| Compound | Space group | System | Method | Surface energy [J/m²] |
|---|---|---|---|---|
| SiGeC2 | P4/mmm | (110) surface, 4.2 Å film | PBE | 0.9 |
| Ag$_2$NiSn(100) | P4/nmm, #129 | 8.3 Å film | PBE | 1.0 |